formula  case  method  remark  energy relative to the wurtzite phase [meV per formula unit]
cation-vacancy-compensated O-doped zinc blende Al0.75Sc0.25N (O on 12.5% of anion sites, vacancies on 4.17% of cation sites)  unstressed, disorder represented by a single Al34Sc12N42O6 quasirandom cell  HSE06 on r2SCAN+rVV10 geometries  not checked against measurements  117.1
AlN in the NaCl (B1) structure containing 8.33% yttrium on the metal sites  unstressed, disorder represented by a single Al44Y4N48 quasirandom cell  DFT-PBEsol  the same calculation in r2SCAN+rVV10 missed its lab check  236.9
layered hexagonal AlN alloyed with Mg and Ti (4.17% and 4.17% of the cation sublattice, respectively), flat layers imposed  unstressed, disorder represented by a single Al44Mg2Ti2N48 quasirandom cell  DFT-PBEsol  not checked against measurements  144.2
sphalerite-type AlN with La occupying 16.7% of the cation sublattice  unstressed, disorder represented by a single Al40La8N48 quasirandom cell  HSE06 on r2SCAN+rVV10 geometries  not checked against measurements  148.9
rock-salt GaN with 12.5% of the cations replaced by Be and 4.17% of the N atoms removed for charge neutrality  unstressed, disorder represented by a single Ga42Be6N46 quasirandom cell  DFT (LDA)  the same calculation in r2SCAN+rVV10 missed its lab check  773.2
GaN in the NaCl (B1) structure containing 16.7% yttrium on the metal sites  unstressed, disorder represented by a single Ga40Y8N48 quasirandom cell  HSE06 on r2SCAN+rVV10 geometries  the same calculation in r2SCAN+rVV10 missed its lab check  678.5
sphalerite-type ZnO with Cd occupying 33.3% of the cation sublattice  unstressed, disorder represented by a single Zn32Cd16O48 quasirandom cell  DFT (r2SCAN)  not checked against measurements  16.8
layered h-AlN (constrained flat) with 18.8 cat.% Ca and charge-compensating nitrogen vacancies (6.25% of N sites)  unstressed, disorder represented by a single Al39Ca9N45 quasirandom cell  HSE06 on r2SCAN+rVV10 geometries  not checked against measurements  178.9
rock salt-type AlN:Zn,Ta (16.7% Zn, 8.33% Ta, relative to all cations)  unstressed, disorder represented by a single Al36Zn8Ta4N48 quasirandom cell  HSE06 on r2SCAN+rVV10 geometries  the same calculation in r2SCAN+rVV10 missed its lab check  329.8
rock salt GaN with Mg on 8.33% of the cation sites and Zr on 8.33% of the cation sites  stress-free, one quasi-random Ga40Mg4Zr4N48 cell  DFT (r2SCAN)  the same calculation in r2SCAN+rVV10 missed its lab check  679.6
layered hexagonal (held flat) AlN with Be on 12.5% of the cation sites and Si on 12.5% of the cation sites  stress-free, one quasi-random Al36Be6Si6N48 cell  DFT-PBEsol  not checked against measurements  233.1
layered hexagonal phase of GaN with germanium on 12.5% of the cation sites and a compensating cation-vacancy concentration of 4.17% of those sites, constrained to stay flat  unstressed, disorder represented by a single Ga40Ge6N48 quasirandom cell  HSE06 on r2SCAN+rVV10 geometries  not checked against measurements  425.6